crystal	symmetry	case	theory	remark	result
hcp Ru(0001) / 7 B atoms nm⁻² / hcp Ru(0001)	-	listed in order from bottom to top, close-packed rows aligned in plane	DFT (PBEsol)	the same calculation in r2SCAN missed its lab check; an idealized interface	smallest work of separation among the possible fracture planes 5.54 J m⁻²
Gd-doped polar orthorhombic Hf0.5Zr0.5O2 (Pca2₁) with Gd on 18.8% of cation sites and charge-compensating vacancies on 4.69% of O sites	-	zero stress, single Hf13Zr13Gd6O61 SQS, single domain, axis 1 ∥ long axis, axis 3 ∥ P (fluorite reference)	r2SCAN+rVV10	not checked against measurements; the polar phase is strongly distorted; a more distorted form of the stress-free polar phase is lower	e33 -0.41 C/m2; e31 0.65 C/m2; e32 -0.38 C/m2; e15 0.12 C/m2; e24 0.60 C/m2
a 5-atom Mo cluster on monolayer MoTe2	-	lowest form found, unreacted with the surface	rev-vdW-DF2	the same calculation in r2SCAN+rVV10 missed its lab check; an atom lies within the surface; includes the cost of raising sunken adatoms to the surface	energy gain per atom on clustering of isolated adatoms (positive if clustering is favorable) 0.01 eV; energy required to detach a single atom from the cluster onto the bare surface as an isolated adatom 1.12 eV
amorphous InGaZnO4 quenched at 270 K/ps	-	H atom (of a hydroxyl; nearest O at 0.971 and 1.97 Å; its O has Ga at 1.92 Å (which has 5 O), Zn at 2.01 Å (4 O), In at 2.50 Å (5 O)) at interstitial H (charge -1; as a hydroxyl; nearest metals Zn at 2.4 Å, Ga at 2.4 Å, Ga at 2.5 Å, In at 2.7 Å and Zn at 2.7 Å)	HSE06 on r2SCAN geometries	such values missed their lab check, which had only other elements; a learned potential made the glass; the structure isn't a minimum in HSE06; it may ionize in a larger cell; metals trap two of the electrons, and in HSE06 such forms are almost never as stable as charge +1	C_Q(²H) 0.279 MHz; ηQ 0.05
Al(CH3)2* + TiI4* → Al(CH3)2I* + TiI3* on Al3Ti(110) (Al termination)	-	-	RPBE//rev-vdW-DF2	the saddle is only one stage's, and another may be higher; DFT didn't follow the whole path; further bonds break past the saddle	barrier height from the separately adsorbed reactants 0.34 eV
amorphous In-Ga-Zn oxide (In:Ga:Zn = 3:1:2)	-	In atom (with a share of the trapped electrons; neighbours O at 2.10, 2.19, 2.20 and 2.37 Å; nearest metal In at 2.96 Å; 2.75 Å from the defect) at interstitial H (charge -1; as a hydroxyl; nearest metals In at 2.7 Å, In at 2.8 Å, In at 2.8 Å, Ga at 2.9 Å and Zn at 3.3 Å)	DFT (r2SCAN)	not checked against measurements; a learned potential made the glass; it may ionize in a larger cell; metals trap two of the electrons, and in HSE06 such forms are almost never as stable as charge +1; without the cell's charged background, about 0.2 eV higher per unit of positive charge; with the core hole its sign may differ	In 1s BE shift (initial state only) vs. mean In BE of the defect-free film 0.18 eV; initial-state In 1s core-level binding energy shift relative to the same atom in the defect-free structure 0.42 eV
Si-terminated NbSi2(10-12) with one Nb atom 4.1 Å below the surface replaced by Pt	-	-	r2SCAN+rVV10 on rescaled rev-vdW-DF2 geometries	the same calculation in rev-vdW-DF2 missed its lab check on pure metals	formation energy of substitutional Pt on the Nb site (referenced to the elemental solids) 1.65 eV
WF6 adsorbed on fluorinated wurtzite ZnO(10-10), with 11.9 F per nm²	-	coverage 0.75 per nm², intact	r2SCAN+rVV10	not checked against measurements; the surface is metastable, as it has a lower form; at best metastable, as a reacted form is lower in r2SCAN+rVV10; a bond of the surface opens	Ead (negative values indicate attraction to the surface) -1.01 eV
Si vacancy near the Si4O5N2/Si(001) interface	-	depth 8.9 Å in Si (interface 2), site coordinated by 4 Si	DFT (r2SCAN)	one site in one model; one charge is only metastable; a nearby site is lower; a lower state of another sort isn't counted; a broken-symmetry spin state; the same calculation in HSE06 missed its lab check	Et − Ev (+1/0), Si -0.06 eV
the gas-phase reaction CH3CH2OH + Si(CH3)(OSiH3)3 → CH4 + Si(OSiH3)3(OCH2CH3)	-	second reactant: a molecular model of a methyl; surface modeled: a low-k organosilicate	ωB97X-D3(BJ)	-	H-C bond length in the first product (bond formed by the reaction) 1.10 Å; Mayer bond order between the newly bonded H and C atoms in the first product 1.00; Si-O bond length in the second product (bond formed by the reaction) 1.63 Å; BO_Mayer(Si–O) of the new bond in product 2 1.22; Si Hirshfeld charge (reaction site, product 2) 0.60 e
the aqueous oxidation of the Si-Si bond of Si(SiH3)F2-SiH3 (a cluster model of silicon) by H2O2 with HCl	-	3 further explicit waters, etchant at 1 mol/L, its parts already together, multistep oxidation	r2SCAN-D4/SMD//B3LYP-D4	this method missed its lab check	complexation free energy at 25 °C (reactant complex minus separated reactants) 21.9 kJ mol⁻¹; G(adduct intermediate) − G(separated reactants) at 25 °C 42.3 kJ mol⁻¹; ΔG(TS2) vs. separated reactants (Si–O formation, Si–Si and O–O scission, H transfer, 25 °C) 40.2 kJ mol⁻¹; relative free energy of the product complex (PC) at 25 °C, with the sum of the isolated reactants set to zero -530.8 kJ mol⁻¹
monoclinic HfO2	P21/c	interstitial Mo, charge -3, spin 1/2, about C1 symmetry, nucleus: Hf with 7 O at 2.04 to 2.25 Å, 4.4 Å from the atom with the most spin	hybrid DFT (HSE06)	hardly checked against measurements for such a metal; this charge is never the stable one; the orbital term is left out, and may be large; the isotropic part lacks core polarization	¹⁷⁷Hf Fermi contact hyperfine interaction 11.8 MHz; ¹⁷⁷Hf anisotropic hyperfine parameter b (A∥ = a + 2b) 0.65 MHz
reaction NO* → N* + O* on Si-terminated ZrSi2(021) (axes c < a < b)	-	-	optB88-vdW//rev-vdW-DF2	not checked against measurements; the surface itself rearranges	reaction energy for separately adsorbed reactants and products -3.26 eV
gaseous Ni(OH)(Me-amd)⁻	-	doublet, anion of: (N,N'-dimethylacetamidinato)(hydroxo)nickel	ωB97X-D3(BJ)	-	ZPVE 3.849 eV
Ruddlesden-Popper phase Ba4Sn3O10	-	I4/mmm space group, no applied stress, a ≤ b in the frame of the ideal RP cell	r2SCAN+rVV10	this method missed its lab check	soft-mode frequency (E ∥ a) 133 cm⁻¹; soft-mode frequency (E ∥ b) 133 cm⁻¹; frequency of the soft mode polarized along c 144 cm⁻¹; fraction of the a-axis ionic permittivity due to the soft mode 0.17; fractional soft-mode contribution to ε_ion along b 0.17; Δε_soft/ε_ion along c 0.40
Cl + Sb system (two neutral atoms in free space)	-	zero of energy at infinitely separated atoms, lowest electronic state obtained	scalar-relativistic r2SCAN	not checked against measurements	pair interaction energy at an interatomic distance of 0.25 Å 9075.6 eV; pair interaction energy at an interatomic distance of 0.3 Å 6062.2 eV; pair interaction energy at an interatomic distance of 0.35 Å 4122.9 eV; pair interaction energy at an interatomic distance of 0.4 Å 2893.8 eV; pair interaction energy at an interatomic distance of 0.45 Å 2101.1 eV; pair interaction energy at an interatomic distance of 0.5 Å 1570.3 eV
GaN(0001), with three Cl for every four top Ga atoms	-	etch step *GaCl2 + HF(g) → *GaCl2-F + H (on 1 N) (HF splitting its H-F bond), 1.05 nm² cell	ωB97M-V//r2SCAN+rVV10	not checked against measurements; other bonds change too; the polar slab has an unscreened field; the product isn't quite the equation's	energy change from the separated reactants to the product 0.47 eV
methylated amorphous SiO2 (a model of SiOCH), with 2.8 Si-CH3 and 1.4 OH per nm²	-	reaction O-H* + Ru(tmm)(CO)3 → O-Ru(CO)3(tmm·H)* (Ru(tmm)(CO)3 = tricarbonyl(trimethylenemethane)ruthenium) at a full inhibitor layer of 1,3-dimethylimidazol-2-ylidene (bound by IMe + H* → C5H9N2*; 0.7 per nm²), 1.45 nm² cell	ωB97M-V//r2SCAN+rVV10	not checked against measurements; from a constrained structure, not a true saddle; one patch of a glass that a learned potential made; the slab may have a lower form; the true top may be higher	transition-state energy relative to the separated reactants 0.61 eV; activation barrier from the adsorbed state 1.20 eV; transition-state destabilization by the inhibitor (positive if raised), inhibited minus uninhibited surface at their respective best sites -0.02 eV
bixbyite In2O3	Ia-3	iron dopant on an indium site, on In bonded to 6 O at 2.18 Å on average, magnetization 3 μB per cell at charge +2 and 4 μB per cell at charge +1, not the lowest-energy form at charge +1	DD-r2SCAN	the host also self-traps holes; such barriers missed their lab check, and real ones can be far lower	hole capture barrier Eb (classical, CCD, initial charge state q = +1) 0.01 eV; Marcus activation energy for hole capture by the defect in charge state +1 0.02 eV
gas-phase reaction IrHF2 → IrF + HF	-	-	PBE0-D3(BJ)	not checked against measurements; the saddle lies below the separated products	one-step activation enthalpy at 298 K 150.6 kJ mol⁻¹; activation entropy ΔS‡ at T = 298 K and p = 1 bar for a single step 4 J/(mol K)
Al + La system (two neutral atoms in free space)	-	for the lowest-energy unrestricted determinant found	scalar-relativistic r2SCAN	-	net number of unpaired spins at a separation of 1.3 Å 0.00; net number of unpaired spins at a separation of 1.4 Å 0.00; net number of unpaired spins at a separation of 1.5 Å 0.00; net number of unpaired spins at a separation of 1.6 Å 0.00; net number of unpaired spins at a separation of 1.8 Å 0.00; net number of unpaired spins at a separation of 2 Å 0.00
adsorbate-free W(110) surface	-	ordered monolayer of the carboxylic acid C11H5F17O2 (R-COOH → RCOO* + ½ H2, R = 1H,1H,2H,2H-perfluorodecyl), Γ = 3.54 molecules nm⁻², 1/cell	rev-vdW-DF2	a carboxylate has bent over, and binds through its carbon too	number of gauche dihedrals in the tail chains 0 per cell; mean number of adsorbate–substrate bonds 6 per molecule; average length of the bonds between the molecule's oxygen and surface tungsten 2.18 Å; average length of the bonds between the molecule's carbon and surface tungsten 2.44 Å
orthorhombic La3Al11	Immm	relaxed using the r2SCAN functional, a the shortest axis and c the longest	DFT (PBEsol)	-	vF (Fermi-surface average) 6.13 ×10⁵ m/s
TiHF3* -> TiF3* + H* on γ-TiAl(110) with Al termination	-	-	optB88-vdW//rev-vdW-DF2	this method puts whole depositions too far uphill	reaction energy for separately adsorbed reactants and products 0.13 eV